DFT results

| Crystal | Symmetry | Theory | Volume [Å³ per atom] |
|---|---|---|---|
| tetragonal NiPt$_{4}$Co | P4/mmm | PET-OMat-S (machine-learned potential) | 14.1 |
| Cu3Ru3Ir2 | P-3m1 | PET-OMat-S (machine-learned potential) | 13.5 |
| monoclinic ZnPd$_{5}$ | C2/m | hybrid DFT (HSE06) | 14.7 |
| monoclinic AlTa$_{2}$MoC$_{3}$ | Cm | DFT (r2SCAN) | 11.6 |